Crystal  Symmetry  Case  Theory  Ga-N bond length (most elongated bond of this type) under a shear strain of 17.5% [Å]  Ga-N bond length (most elongated bond of this type) under a shear strain of 21% [Å]  Ga-N bond length (most elongated bond of this type) under a shear strain of 24.5% [Å]  Ga-N bond length (most elongated bond of this type) under a shear strain of 28% [Å]  Ga-N bond length (most elongated bond of this type) under a shear strain of 31.5% [Å]  Ga-N bond length (most elongated bond of this type) under a shear strain of 33% [Å]
hexagonal gallium nitride (GaN)  P63mc, #186  wurtzite, (0001)[1-100] shear at a fixed hydrostatic pressure of 4 GPa, other stress components relaxed, stress and strain relative to the hydrostatic state  r²SCAN  1.968  1.982  1.997  2.017  2.047  2.068